1. amorphous InGaZnO₄ cooled from the melt at 270 K/ps, O atom (bonded to 1 Ga and 3 Zn; 3.46 Å from the defect) at interstitial H (charge -1; as a hydroxyl; nearest metals Zn at 2.5 Å, In at 2.5 Å, In at 2.7 Å, Zn at 2.7 Å and Zn at 2.8 Å): LAK on r2SCAN geometries (remark: such values missed their lab check; a learned potential made the glass; the structure isn't a minimum in HSE06; it may ionize in a larger cell; metals trap two of the electrons, and in HSE06 such forms are almost never as stable as charge +1; includes a lasting rearrangement of the glass) quadrupole coupling C_Q of ¹⁷O -2.80 MHz